Computed values

| Crystal | Space group | Case | Method | Remark | Result |
|---|---|---|---|---|---|
| slab model of the orthorhombic Pca21 Hf0.5Zr0.5O2 (001) surface (free-standing, 6 cation layers) | - | polar axis c, Hf and Zr in alternate planes, 1×2 cell, with 2 × (OH⁻ added on the positive face and H⁺ added on the negative face), doped with 1 Sr for Hf and 1 O vacancy per 53 Å² cell, dopants in the middle layers | r2SCAN+rVV10 | not checked against measurements; the doped film is only metastable; sensitive to the arrangement of H; its sign can depend on which middle layer the dopants took | doping-induced shift of the vacuum level at the positive polar face relative to that at the negative polar face -0.41 eV |
| reaction MoCp2* + O* → Mo(cyclo[CCHCHCHCH])(Cp)* + OH* on Mo(321) | - | - | harmonic transition-state theory on rev-vdW-DF2 | this method missed its lab check on barriers; the barrier may be far too high, as the path may not begin at the reactant's lowest pose | base-10 logarithm of the per-site forward rate constant in s⁻¹ at 200 °C and unit coverages -2.0; base-10 logarithm of the per-site forward rate constant in s⁻¹ at 300 °C and unit coverages 0.6; base-10 logarithm of the per-site forward rate constant in s⁻¹ at 400 °C and unit coverages 2.4; common logarithm of the rate constant of the back reaction in s⁻¹ per site, at 300 °C and unit coverages 2.1 |
| indium phosphide | #216 | substitutional Ti solute on the In site at a coherent (111) twin boundary, a rotation twin, charge +1, relative to its site in the bulk on the polar fault's lower-energy side | HSE06 on r2SCAN geometries (VASP) | not checked against measurements; uncertain by about 0.005 eV from the potential step across the fault | site energy E_site in hexagonal (ABA) stacking at a distance of 1.3 Å from the central plane of the fault in the anion-face direction -0.025 eV; site energy at 2.1 Å from the fault center toward the cation face (cubic stacking) -0.007 eV |
| interstitial O at the coincidence interface of B20 CoSi(001) with bcc Ta(110) | - | one solute atom per 1.15 nm², matched at 6:15 surface cells, rotated by 1°, Ta strained by 2.7% and -3.2% | GGA-PBEsol | the same calculation in r2SCAN missed its lab check; an idealized interface, with no sites tried inside the Ta; the interface was relaxed in a higher electronic state; the conductor would break within itself first | change in ideal work of separation per segregant atom, Rice-Wang thermodynamic model, segregant on the CoSi fracture surface (negative if embrittling) 1.14 eV |
| gas-phase dissociative electron attachment e⁻ + ZnMe(OAc) → Zn(OAc) + CH3⁻ | - | - | ωB97M-V//ωB97X-D3(BJ) | not checked against measurements | thermochemical threshold Eth(0 K) 3.12 eV |
| an O vacancy near the interface of amorphous Al2O3 on amorphous InGa3Zn2O8 | - | 1.9 Å into the amorphous Al2O3 from interface 1, at a site bonded to 2 Al + 1 Ga | HSE | one site in one model; a nearby site is lower; a lower state of another sort isn't counted; a lower structure may be missing; this method missed its lab check | effective correlation energy U_eff at charge state +1 -0.49 eV |
| Al3Ta | I4/mmm | randomly placed Al vacancies, D022 structure, 6.2 per 100 lattice sites, or 8% of the Al sites | GGA-PBEsol | - | RMS atomic displacement from lattice sites 0.09 Å; largest principal strain against the perfect crystal at equal volume (in any cell, uncertain by up to 2 points) 2.1 % |
| amorphous InGaZnO_x (In/Ga/Zn molar ratio 5/1/3) | - | metal with the most spin at an O vacancy (charge +1) | r²SCAN | not checked against measurements; a learned potential made the glass; this method's Ga and In couplings were 30 to 70% too small in two measured radicals; the isotropic part lacks core polarization; such forms are almost never the stable ones; most sites may ionize in a larger cell; some sites aren't minima in HSE06; some sites ionize in HSE06 | isotropic ¹¹⁵In hyperfine coupling (mean over 7 sites where that is In) 2446 MHz; isotropic part of the ¹¹⁵In hyperfine tensor (lowest across 7 sites where the atom concerned is In) 796 MHz; A_iso(¹¹⁵In) (max. of 7 sites where that metal is In) 4007 MHz; scatter (1σ) of the isotropic ¹¹⁵In hyperfine coupling (over 7 sites where that is In) 1252 MHz; isotropic ¹¹⁵In hyperfine coupling (mean over the 4 sites where it's bonded to 4 O) 2553 MHz; isotropic ¹¹⁵In hyperfine coupling (mean over the 3 sites where it's bonded to 5 O) 2303 MHz |
| clean (111) surface of aluminum | - | C atom (in C6H18HfN3; bonded to 3 H and N; one of 6 alike) of the adsorbed product of the step Hf(NMe2)4 → Hf(NMe2)3* + NMe2*, coverage 0.91 per nm² | r2SCAN ΔSCF on r2SCAN+rVV10 geometries | not checked against measurements; the product may have lower forms; the hole is probably overscreened in this small cell; a charge-transfer final state, so the main line may lie higher | C 1s core-level shift relative to C bonded to 3 H and N in gas-phase Hf(NMe2)4 (adsorbate-free surface's work function added) -0.68 eV; final-state (screening) part of the C 1s shift (relative to C bonded to 3 H and N in gaseous Hf(NMe2)4, after adding the adsorbate-free surface's work function) -1.48 eV |
| HfO2 doped with 12.5% Ta (cation-site basis) in the polar orthorhombic Pca2_1 phase, with 3.12% cation vacancies (cation-site basis) as charge compensation | - | stress-free, one quasi-random Hf27Ta4O64 cell, single domain, axis 1 the long one and 3 along the polarization as counted from fluorite | GGA-PBEsol | not checked against measurements | stiffness coefficient C44 82 GPa; stiffness coefficient C55 88 GPa; stiffness coefficient C66 126 GPa |
| clean (111) surface of rhodium | - | C atom (in C2CoNO3; bonded to O and Co, and to Rh of the surface; one of 2 alike) of reacted Co(CO)3(NO) (split into C2CoNO3 (on Rh) and CO (on Rh)), coverage 1.01 per nm² | PBEsol ΔSCF on r2SCAN+rVV10 geometries | its lab check passed, but had no case like this; other products may be lower | C 1s binding energy (referenced to the Fermi level, calibrated to one measured line) 285.66 eV |
| Si(100)-(2×1), with one F on each dimer atom | - | etch step (*Si)2(*SiF)GeF → the surface without it + GeF2(g) (GeF2 leaving, with its neighbour's F; Ge in place of the reacting Si atom), 1.18 nm² cell | r2SCAN+rVV10 | this method missed its lab check on desorption; for the first to leave a perfect terrace | E_rxn to the isolated products 4.91 eV; desorption energy of the gaseous reaction product 0.84 eV |